Calculated properties

formula, functional, result, observed
rhombohedral nickel selenide, r²SCAN, density 7.15 g/cm³; energy above competing phases 13 meV/atom; cohesive energy 3.93 eV/atom; states at Fermi level 0.39 per eV per atom, "density 7.22 g/cm³ (mäkinenite (γ), calculated from X-ray cell); NiSe (phase not stated): cohesive energy 728 kJ/mol (heats of formation)"
sapphire (alumina), r2SCAN+rVV10, density 4.00 g/cm³; energy above competing phases -321 meV/atom; cohesive energy 6.58 eV/atom, "density 3.9 g/cm³ (Dupont fibre), cohesive energy 3052 kJ/mol (α, 0 K, from formation enthalpies)"